crystal  case  method  remark  BE(Ru 3d5/2) relative to the Fermi edge with single-line experimental calibration [eV]  Ru 3d5/2 core-level shift with respect to the substrate line [eV]
Ru(0001) slab with an ordered (2×2) overlayer of O adatoms in threefold hcp positions (¼ monolayer)  surface Ru atom (bonded to O and 9 Ru, and to O of the adsorbate; 1.1 Å below the adsorbate-free surface's top heavy atom) beside the adsorbed product of the step MeOH → OMe* + H* (MeOH dissociates at a bond to H), coverage 0.99 per nm²  PBEsol ΔSCF on r2SCAN+rVV10 geometries  the product may have lower forms  280.25  0.26